{"compound": "gas-phase reaction CaMe2 → CaMe + Me", "method": "PBE0-D3(BJ)", "Ca-C distance to the leaving ligand in the reactant [Å]": 2.380, "total Wiberg-Mayer bond order to the leaving ligand": 0.45, "relaxed force constant of the bond that breaks [N/m]": 104, "Bader charge on the leaving ligand in the reactant [e]": -0.76, "electronic dissociation energy to unrelaxed fragments [kJ/mol]": 252}